## α-cristobalite SiO₂(101) slab with single (Q3) silanols at a coverage of 4.9 nm⁻², Sb atom (in ClHSSb; bonded to Cl and S, and to O of the surface) of the adsorbed product of the step O-SbCl2* + H2S → O-SbCl(SH)* + HCl (earlier: SbCl3 binds at O-H and loses Cl as HCl), at a coverage of 0.61/nm²
r2SCAN ΔSCF on r2SCAN+rVV10 geometries results
remark: its lab check passed, but had no case like this; its calibration, in a metal, may not carry over; the product may have lower forms; less sure, as electrons probably drifted into a level that the hole pulls down
E_B(Sb 3d5/2) (adsorbate-free surface E_vac = 0, calibrated to one experimental line): 536.41 eV

## InGaZnO4 in P2/m, Li on Zn's site next to Sn on In's site, with its cations ordered, on the In site with 6 O neighbours at a mean 2.19 Å, net spin 1 μB at charge +1 and 0 μB at charge 0, in a metastable form at charge +1
DD-r2SCAN results
remark: the pair isn't bound at some charges; such values missed their lab check
effective mode energy in charge state +1, one-dimensional +1/0 configuration coordinate: 29 meV
lattice relaxation energy in charge state 0, starting from the relaxed structure of charge state +1: 1.33 eV
S (q = 0, from the q = +1 geometry): 36
effective mode energy in charge state 0, one-dimensional +1/0 configuration coordinate: 33 meV
PL FWHM (0 K, electron capture, initial charge +1): 0.54 eV

## amorphous gallium-zinc oxide (1:5 Ga:Zn), Zn atom (bonded to 4 O at 1.90 to 2.07 Å) (the lower in coupling of 2 such), defect-free, melt-quenched sample 5
HSE06 on r2SCAN geometries results
remark: such values missed their lab check; a learned potential made the glass
⁶⁷Zn C_Q: 22.8 MHz

## Ru_i in amorphous WO₃, charge state q = +2, electron chemical potential at midgap, average over the cells' most stable sites
r2SCAN meta-GGA results
remark: not checked against measurements; a learned potential made the glass; the glass settled further in some cells
heat of solution relative to bulk Ru: -0.99 eV
solution energy relative to a free ruthenium atom: -7.26 eV

## shorted metal/ZnO/metal structure ((0001)-oriented wurtzite film, Re(0001) electrodes), 8 cation layers, hcp Re electrodes strained to the film's in-plane lattice, single domain
PBEsol on r2SCAN+rVV10 geometries results
remark: the same calculation in r2SCAN+rVV10 missed its lab check; an interface reacted; a band edge is near the Fermi level in r2SCAN+rVV10, so carriers may spill into the film; includes any change in the interface's bonding
change in the interfacial barrier E_C − E_F on ferroelectric switching (P away from minus toward the electrode): -0.71 eV

## a-In–Ga–Zn–O with cation ratio In:Ga:Zn = 3:1:2, metal with a share of the trapped electrons at an O vacancy (charge 0)
LAK ΔSCF on r2SCAN geometries results
remark: not checked against measurements; a learned potential made the glass; some sites may ionize in a larger cell; some sites include a lasting rearrangement of the glass
average In 3d binding energy shift for 31 sites occupied by In, with respect to the In average in the defect-free film: -0.35 eV
lowest shift in In 3d core-electron binding energy (ΔCEBE) among 31 indium sites, measured from the indium mean in the defect-free film: -0.81 eV
E_b(In 3d, highest of 31 In sites) − E_b(In 3d, defect-free film mean): 0.05 eV
In 3d ΔBE spread (1σ over the 31 selected sites that are In): 0.22 eV
average In 3d chemical shift for indium bonded to 3 O (6 sites, relative to the mean indium binding energy in the defect-free film): -0.39 eV
average In 3d chemical shift for indium bonded to 4 O (14 sites, relative to the mean indium binding energy in the defect-free film): -0.37 eV

## Ru/Si-terminated CsCl-type RuSi(110) precovered with 10.3 O per nm², with OH adsorbed, periodic surface cell of 0.97 square nanometres
optB88-vdW//rev-vdW-DF2 results
remark: the same calculation in rev-vdW-DF2 missed its lab check on clean surfaces; the surface itself rearranges; the layer rearranges into a lower form than its reference; may include a further rebuilding of the surface
formation energy w.r.t. H₂O(g) + H₂(g): -1.00 eV
E_ads − E_ads(clean surface), positive if weaker: -0.41 eV

## Ho-doped tetragonal (P42/nmc) HfO₂ with Ho on 6.25% of cation sites and compensating vacancies on 1.56% of O sites, stress-free, Hf₃₀Ho₂O₆₃ SQS supercell, one configuration
r2SCAN+rVV10 results
remark: not checked against measurements
B_H: 204 GPa
VRH shear modulus: 64 GPa

## one lead atom on an unsupported 1T-phase ZrS₂ monolayer with one sulfur vacancy on the upper side
r2SCAN+rVV10 results
remark: this method missed its lab check
E_bind at the most favourable binding site, free-atom reference, positive when bound: 2.95 eV
transition-state energy relative to the isolated atom, for passage through the sheet: 0.85 eV
adsorption energy at the most stable site relative to bulk Pb, negative if more stable than the bulk: 0.15 eV
saddle-point energy for Pb permeation through the sheet, relative to bulk Pb: 3.95 eV
ΔE at the most stable site, relative to an adatom on the defect-free sheet: -0.62 eV
energy relative to an adatom on the pristine sheet at the transition state for passing through: 3.18 eV

## reaction Ru(C2H5)Cp(CO)2(g) + 71/12 O3(g) → Ru(s) + 9 CO2(g) + 13/4 H2(g) + 7/4 H2O(g)
CCSD(T) with measured sublimation enthalpies results
reaction enthalpy at 298 K: -47.72 eV

## a-In–Ga–Zn–O with cation ratio In:Ga:Zn = 2:1:3, Zn atom (neighbours O at 1.87, 1.94, 1.97 and 2.03 Å; nearest metal Zn at 2.77 Å; 3.44 Å from the defect) at an O vacancy (charge +2; the missing O was bonded to 1 In and 3 Zn; nearest metals Zn at 1.9 Å, Zn at 2.1 Å, In at 2.5 Å, Zn at 2.6 Å and Zn at 3.1 Å)
r2SCAN meta-GGA results
remark: not checked against measurements; a learned potential made the glass; without the cell's charged background, about 0.2 eV higher per unit of positive charge; with the core hole its sign may differ
initial-state contribution to the Zn 1s binding energy shift from the average over Zn atoms in the defect-free film: -0.30 eV
initial-state Zn 1s core-level binding energy shift relative to the same atom in the defect-free structure: -0.59 eV

## amorphous In-Ga-Zn oxide (In:Ga:Zn = 3:1:1), O atom (bonded to 3 In and 1 Zn at 2.10 to 2.23 Å), defect-free, quenched sample 8
r2SCAN meta-GGA results
remark: such values missed their lab check; a learned potential made the glass
¹⁷O quadrupole coupling constant (C_Q): -2.62 MHz
EFG asymmetry parameter η: 0.46

## substitutional C on one Se site with an adjacent Se vacancy on the opposite side of free-standing monolayer 2H-MoSe₂
r2SCAN+rVV10 + spin-orbit coupling results
remark: such values missed their lab check
transition level ε(+1/0) measured from the VBM: -0.30 eV
transition level ε(+1/0) measured down from the CBM: 1.76 eV
(+1/0) transition level referenced to vacuum: -5.78 eV
transition level ε(0/-1) measured from the VBM: 1.23 eV
transition level ε(0/-1) measured down from the CBM: 0.23 eV
(0/-1) transition level referenced to vacuum: -4.25 eV

## amorphous As2Se3, reaction Se-Se + H2 → Se-H + H-Se of one molecule with one Se-Se bond, at one 2.37 Å bond picked for a low transition state, with the attacked Se bonded to 1 Se and 1 As, and the leaving Se to 1 Se and 1 As at an angle of 86° to the bond
transition-state theory on r2SCAN+rVV10 results
remark: not checked against measurements; a learned potential made the glass; other bonds change too; no tunnelling or back reaction
log₁₀ A (pre-exponential factor A in s⁻¹, with zero-point correction, 25 °C): 11.6
log10(k/s⁻¹) at 400 °C, with the molecule already next to the bond: 1.7
log₁₀ of the pseudo-first-order rate constant per bond in s⁻¹, in equilibrium with gas at 1 bar and 400 °C: -3.8
log₁₀ A (pre-exponential factor A in s⁻¹, with zero-point correction, 400 °C): 11.2
log10(k/s⁻¹) at 900 °C, with the molecule already next to the bond: 5.5
log₁₀ of the pseudo-first-order rate constant per bond in s⁻¹, in equilibrium with gas at 1 bar and 900 °C: 0.6

## monoclinic hafnium dioxide in P2₁/c, complex formed by carbon replacing oxygen and scandium replacing hafnium, defect charge +3, O site with CN = 3, host d(O–Hf) = 2.04–2.14 Å
r2SCAN meta-GGA results
remark: such values missed their lab check
ΔE_B(O 1s) w.r.t. perfect bulk (initial-state approx., 1 atom, 1.5 Å from defect center): 2.94 eV
ΔE_B(O 1s) w.r.t. perfect bulk (initial-state approx., 1 atom, 1.6 Å from defect center): 3.09 eV
ΔE_B(O 1s) w.r.t. perfect bulk (initial-state approx., 1 atom, 2.3 Å from defect center): 0.89 eV
ΔE_B(O 1s) w.r.t. perfect bulk (initial-state approx., 1 atom, 2.7 Å from defect center): 0.61 eV
initial-state O 1s core-level binding-energy shift relative to the perfect crystal (single atom 3.0 Å from the defect center, lower value of the 2 inequivalent sites at that distance): 0.55 eV
initial-state chemical shift of the oxygen 1s binding energy, referenced to the perfect lattice, for the atom with the higher value of 2 distinct kinds lying 3.0 Å from the centre of the defect: 1.08 eV

## RuCl₄* + Al* → RuCl₃* + AlCl* on RuAl(100) (Al termination, precovered with 14.9 Al per nm²), periodic surface cell of 1.07 square nanometres
optB88-vdW//rev-vdW-DF2 results
remark: the same calculation in rev-vdW-DF2 missed its lab check on clean surfaces' barriers; an adsorbed state may be short-lived; the layer is metastable; the barrier may be too low, as DFT didn't follow the whole path; only an estimate, as no saddle converged; further bonds break past the saddle
E_a relative to separately adsorbed reactants: 0.69 eV